Compound, Case, Theory, Distance between the Mo-Mo neighbours that the load stretches most (at the highest stress) [Å], "Radius of the largest void, to the nearest nucleus (at the highest stress) [Å]", Largest lateral slip between neighbouring atoms (at the highest stress) [Å]
Σ5 (310)[001] symmetric tilt grain boundary in bcc Mo, "pulled along its normal at 0 K with the lateral lattice held, 52-site bicrystal 5.2 Å across at its narrowest with boundaries 13 Å apart, 450 eV cutoff, strain counted from the clean bicrystal's length", r2SCAN, 2.85, 2.2, 0.1